Computed values

DFT-HSE06 predicts that a Si vacancy near the SiO₂/4H-SiC(1-100) interface (interface 2, site 1.1 Å inside 4H-SiC, with 3 C and 1 O nearest neighbours bonded) (remark: one site in one model; the defect moves or rebonds away from this site; this method missed its lab check) has an ε_vert(+1 → 0) − E_VBM of 4H-SiC of 2.37 eV, a structural relaxation energy after vertical charging, q = +1 to q = 0 of 0.57 eV, an ε_vert(0 → +1) − E_VBM of 4H-SiC of 1.26 eV, a structural relaxation energy after vertical charging, q = 0 to q = +1 of 0.54 eV and an offset ΔQ of the potential energy minima in the configuration coordinate diagram, +1/0 of 1.8 amu^½ Å.